Simulation summary

transition-state theory on rev-vdW-DF2//r²SCAN+rVV10 gives PH3 adsorbed on methylated a-SiO2 (SiOCH model) with 2.8 Si-CH3 and 1.4 OH per nm² (1.45 nm² surface unit cell, gas-phase pressure of 10 Pa) (remark: not checked against measurements; one patch of a glass that a learned potential made; the slab may have a lower form) a log10 of the equilibrium fractional coverage by the intact molecule, ignoring reactions (250 °C) of -7.0.